First-principles data

| Crystal | Space group | Functional | Result | measured |
|---|---|---|---|---|
| ErHPo | P-6m2, hexagonal | r²SCAN | B<sub>0</sub> 70 GPa | - |
| Ta4Co25 | I-43m | r²SCAN | net magnetic moment μ 1.38 μ_B/atom | - |
| CdGa<sub>2</sub>GeAs<sub>4</sub> | I-42m, tetragonal | HSE06 | calculated smallest direct gap 0.82 eV | - |
| titanium(IV) telluride | R3m, rhombohedral | r2SCAN+rVV10 | formation energy from the elements -0.72 eV atom⁻¹ | TiTe2 (P-3m1): formation enthalpy = -50.9 kcal/mol, or -0.736 eV/atom |
| Pt<sub>6</sub>Sn<sub>2</sub>B | Fm-3m, cubic | Meep, on r2SCAN | wire-grid PER at 193 nm 23.0 dB; transmission of the wire grid at 193 nm 30 % | - |
| Bi<sub>14</sub>O<sub>14</sub>(TeO<sub>3</sub>)<sub>4</sub>TeSe<sub>2</sub> | Fmm2, orthorhombic | r2SCAN+rVV10 | formation energy from the elements -1.24 eV atom⁻¹ | - |
| (112)-oriented CuAuAs<sub>2</sub>Te<sub>2</sub> surface | Cc, monoclinic | r2SCAN+rVV10 | surface energy 0.50 J m⁻² | - |
| ThCuSiTe | P4/nmm | r²SCAN | cell volume per atom 22.6 Å³/atom | - |